First-principles data

Sc2CO (R-3m, #166) / DFT-PBEsol / shear modulus 124 GPa / Young's modulus 301 GPa
ZrTiAl(0001) (P63/mmc, #194) / DFT-r2SCAN / surface energy 1.99 J/m2
Gd8Lu7VO24 (P-1) / DFT-r2SCAN / shear modulus 71 GPa / Young's modulus 185 GPa
Tb5Zn4In (P4/mmm, #123) / DFT-r2SCAN (remark: 4f levels left out) / theoretical band gap 0.00 eV
Ag2Te2Se(110) (R-3m, #166) / r2SCAN+rVV10 / surface energy 0.38 J/m2
AlB2-type ZrB2 (P6/mmm, #191), helium in an interstitial position / DFT-r2SCAN / binding energy of one added He atom -5.40 eV / volume that one added He atom takes up 5.9 Å³ / change of the cell's net moment with one He atom added 0.00 μB
ordered Cd0.8Zn0.2O (R3m, #160), nitrogen in an interstitial position / DFT-r2SCAN (remark: may include the filling of a band) / binding energy of one added N atom -2.46 eV
tetragonal γ-LiAlO2 / DFT-r2SCAN / net magnetic moment 0.00 μB/atom
SmFe2Al (Pmma), (001) surface / RPBE / adsorption energy of N by RPBE -1.13 eV
orthorhombic Lu2W3O12 / DFT-HSE06 / theoretical band gap 6.23 eV
In2ThSe3(20-1) (P21/m, #11) / r2SCAN+rVV10 / surface energy 0.19 J/m2
D022 TaNi3 (I4/mmm) / r2SCAN+rVV10 / density 12.46 g/cm³ / energy above competing phases -74 meV/atom / cohesive energy 6.11 eV/atom / states at Fermi level 0.36 per eV per atom
Ti6AuGa (Pm-3) / r2SCAN+rVV10 / volume 16.2 Å³/atom
Ti3IrN (Cmcm, #63) / DFT-PBEsol / shear modulus 109 GPa / Young's modulus 280 GPa
orthorhombic perovskite YGaO3, chlorine in an interstitial position / r2SCAN, against HSE06's band edges / defect's donor level, below the conduction-band bottom 2.76 eV / defect's acceptor level, above the valence-band top 3.06 eV / defect's deepest level, from the nearer band edge 2.76 eV
TlHoTe2(0001) (R-3m, #166) / r2SCAN+rVV10 / surface energy 0.32 J/m2